Computed values

Crystal & Symmetry & Case & Functional & Remark & Electron affinity (EA) [eV] \\
\hline
AgCuAl$_{2}$Te$_{4}$ (100) & I$\bar{4}$2m & 9.1 Å thick film & DFT-HSE06 & - & 4.15 \\
K$_{2}$CdSnS$_{4}$ (001) & I$\bar{4}$2m & 6.7 Å thick film & DFT-r2SCAN & - & 5.59 \\
ordered Sn$_{0.5}$Ge$_{0.25}$Si$_{0.25}$ (110) & I$\bar{4}$2d & film thickness: 8.6 Å, termination: H & rev-vdW-DF2 & - & 3.68 \\
RbTlS & C2/m & (110) surface, 4.2 Å film & DFT (LDA) & - & 2.06 \\
BeHgS$_{2}$ (11$\bar{2}$0) & R3m & 9.3 Å thick film & DFT-PBEsol & - & 4.27 \\
YTiGe (100) & I4/mmm & 4.0 Å thick film & HSE12 & doubtful & 3.05 \\
ordered Ga$_{0.2}$Al$_{0.8}$As$_{0.8}$Sb$_{0.2}$ (100) & I$\bar{4}$m2 & 4.1 Å thick film & DFT-PBEsol & - & 3.79 \\
MgNiO$_{3}$ (0001) & R$\bar{3}$ & 9.0 Å thick film & r2SCAN+rVV10 & - & 6.35 \\
ordered In$_{0.5}$Ga$_{0.5}$Se$_{0.5}$Te$_{0.5}$ & P6$_{3}$mc & atomically thin sheet, 3L & HISS+SOC & doubtful & 4.62 \\
Na$_{2}$LiRhH$_{6}$ (110) & Fm$\bar{3}$m & 5.1 Å thick film & LAK & - & 1.93 \\
LiH$_{2}$N & C2/c & atomically thin sheet, thickness 1 layer & rVV10 & - & 1.78 \\
Na4OI2 & I4/mmm & (100) surface, 4.6 Å film & r2SCAN+D4 & - & 1.82 \\
Mg$_{2}$CdS$_{2}$Se (010) & Cmc2$_{1}$ & 7.1 Å thick film & HISS & - & 3.26 \\
In2GaAlSe6 & C2/c & (001) surface, 7.9 Å film & DFT-PBEsol & - & 4.32 \\
BaVF$_{6}$ (11$\bar{2}$0) & R$\bar{3}$ & 7.4 Å thick film & DFT-r2SCAN & - & 5.62 \\
ordered GeS$_{0.5}$Te$_{0.5}$ (110) & P2$_{1}$/m & 16.4 Å thick film & DFT-r2SCAN & - & 4.23 \\
BaHOCl (010) & Pnma & 11.9 Å thick film & DFT-PBEsol & - & 1.06 \\
LiInI$_{4}$O$_{12}$ & - & tin at the iodine position (SnI) (site 2 of 2) in a sheet, 1 of 8 replaced & HISS & doubtful & 4.70 \\
InGeO$_{3}$ (10$\bar{1}$0) & P$\bar{3}$1m & 13.9 Å thick film & DFT (LDA) & - & 4.72 \\
VSn$_{2}$S$_{2}$Se$_{4}$ & Cm & atomically thin sheet, thickness 1 layer & HSE06+D3(BJ) & doubtful & 5.58 \\
Pb$_{2}$CdSn$_{2}$S$_{5}$ (11$\bar{2}$0) & R$\bar{3}$m & 8.1 Å thick film & DFT-r2SCAN & - & 3.30 \\
SrMgZn2F8 & Cmmm & (010) surface, 10.6 Å film & DFT-HSE06 & - & 2.43 \\
Cs$_{2}$Cd$_{2}$SPo$_{2}$ (010) & C2/m & 9.4 Å thick film & HISS & - & 2.84 \\
SnTe$_{2}$ (110) & Pa$\bar{3}$ & 7.9 Å thick film & DFT (LDA) & doubtful: the cells may differ in a second way, such as a distortion that only some of them made, so their differences needn't come from the stated change & 4.41 \\